First-principles data

Crystal & Space group & Functional & Result \\
\hline
Pt2BiSb & Pmmn & r2SCAN+rVV10 & G 34 GPa; Young's modulus 95 GPa \\
BiAlO₃ & R3̄, No. 148 & DFT (r2SCAN) & calculated bandgap 3.5 eV \\
BC9N2 & Cm & r2SCAN+rVV10 & net spin moment 0.0 μB/atom \\
MgRe₂N₄(221) surface & Pbcn, No. 60 & DFT (r2SCAN) & surface energy 2.3 J m-2 \\